{"compound": "Hf0.5Zr0.5O2 (polar orthorhombic, Pca2_1) co-doped with Gd on 12.5% and Si on 6.25% of cation sites, with charge-compensating vacancies on 3.12% of the O sublattice", "system": "at zero stress, single quasirandom Hf13Zr13Gd4Si2O62 supercell without domain walls, tensor axes: 1 long axis, 3 along P (P = 0 in fluorite)", "method": "GGA-PBEsol", "remark": "not checked against measurements; a more distorted form of the stress-free polar phase is lower", "piezoelectric coefficient d33 [pm/V]": -2.5, "piezoelectric coefficient d31 [pm/V]": -1.6, "piezoelectric coefficient d32 [pm/V]": -1.6, "piezoelectric coefficient d15 [pm/V]": 0.3, "piezoelectric coefficient d24 [pm/V]": 10.6, "clamped-film piezoelectric coefficient d33,f along c [pm/V]": -3.53}